Calculated properties

crystal	system	method	remark	result
an antiparallel bilayer of GaSe-type AlTe on InSe with its upper layer shifted 1/6 of the cell's long diagonal from AbbA AccA stacking	sites lettered from the bottom, anions in capitals, strained to a common lattice, AbbA BaaB is at 1/3	r2SCAN+rVV10	not checked against measurements	energy relative to AbbA BaaB stacking 50.19 meV per unit cell; van der Waals gap (distance between facing atomic planes) 3.777 Å; potential step (top vacuum minus bottom vacuum) 80.6 mV
antiparallel bilayer of GaSe midway between AbbA BaaB and AbbA CbbC stacking	stacking listed bottom to top, anions in uppercase	HSE06-D3(BJ) on r2SCAN+rVV10 geometries	not checked against measurements; sensitive to the layer spacing, which this method didn't relax	energy relative to AbbA BaaB stacking 18.98 meV per unit cell